DFT results

Formula & Symmetry & Functional & Remark & Highest zone-center phonon [cm⁻¹] \\
\hline
NiCuIn & Amm2 & r2SCAN & without LO-TO splitting & 276 \\